PET-OMat-S (machine-learned potential) predicts that Co1 Fe2 Ni2 Pt1 [#99] has a single-crystal elastic constant C44 of 92.95 GPa, a Poisson's ratio (Voigt–Reuss–Hill average) of 0.321, a polycrystalline longitudinal elastic wave velocity vl of 4.912 km s⁻¹, a transverse acoustic velocity vT in polycrystalline form of 2.522 km s⁻¹ and a Debye temperature from elastic wave velocities of 366.7 K.